| Compound | Symmetry | System | Theory | Electron affinity (EA) [eV] | experimental value |
|---|---|---|---|---|---|
| ferroelectric lithium niobate(11-20) surface | R3c, rhombohedral | film 7.7 angstroms in thickness | HSE06@PBE | 3.8 | LiNbO3 (R3c): electron affinity = 1.5 eV |
| Ge2SSe | P21/m | sheet, 3 layers | HSE06@PBE | 3.3 | - |